## Cu₂SiO₃ (space group Cmc2₁), Al substitutional on Si, 1 in 6
r2SCAN results
lattice constant a: 10.73 angstrom
cell length b: 5.357 angstrom
unit-cell edge length c: 5.047 angstrom
mean distance between the dopant and its 4 nearest neighbours: 1.755 angstrom
volumetric strain based on volume per atom: 1.385 %

## Zr2Cu2P3 (space group P-1), neutral P interstitial, 28-atom cell, from the pure elements
MACE-MPA-0 (machine-learned potential) results
defect formation energy: 1.9 eV

## (11-20) hexagonal gallium phosphide surface, 5.7 Å film
LDA results
VBM depth below vacuum: 5.7 eV
experimental value: GaP (F-43m): ionisation energy 6.01 eV

## PtIr₂ (space group Cmcm)
r2SCAN results
volume per atom: 15 Å³/atom

## (110) GaLiK₂As₂ surface (space group Cmce), 9.6 Å film
optB88-vdW results
remark: doubtful: it includes the strain energy of another functional's geometry
surface energy per unit area: 0.5 J m-2

## CrB-type zirconium monosilicide, Ga substitutional on Si, 1 in 12
rev-vdW-DF2 results
DOS within ~0.4 eV of E_F: 0.324 states/eV per atom

## Al₈Ag₄Y (space group C2/m), neutral Ag antisite on the Al site (12-fold site), 26-atom cell, from the pure elements
MS2 results
remark: doubtful: it includes the strain energy of another functional's geometry
defect formation energy: -0.5 eV

## (11-20) InZnAsSe surface (space group R3m), 8.3 Å film
HSE06 results
VBM depth below vacuum: 5.8 eV

## NbZrHf₂S₈ (space group P3m1), P substitutional on S (site 1 of 8), 1 in 24
vdW-DF2 results
DOS within ~0.4 eV of E_F: 0.304 states/eV per atom

## cobalt pyrophosphate (Co₂P₂O₇) (space group C2/m), (110) slab, 5.0 Å film
r2SCAN results
VBM depth below vacuum: 6.4 eV

## SrAu2Ag2 (space group I4/mmm), Pb substituting for Ag, 1 in 10
TM results
remark: doubtful: it includes the strain energy of another functional's geometry
substitution energy: -0.1 eV

## (10-11) PtRh surface (space group R-3m), 9.4 Å film
r2SCAN results
DOS within ~0.2 eV of E_F: 1.708 states/eV per atom